{"compound": "a-InGaZnO4 (cooling rate 3 K/ps)", "system": "O atom (bonded to 2 In and 2 Zn at 1.98 to 2.29 Å), defect-free, melt-quenched sample 8", "method": "DFT-r2SCAN", "remark": "such values missed their lab check; a learned potential made the glass", "oxygen-17 quadrupolar coupling C_Q [MHz]": 1.69, "η_Q": 0.32}